Compound; Space group; Functional; Result
Hg4SeTe3; Pm; Stillinger-Weber (force field); bulk modulus 44 GPa
ReLiO4; I-4; PBEsol; static dielectric constant 2.8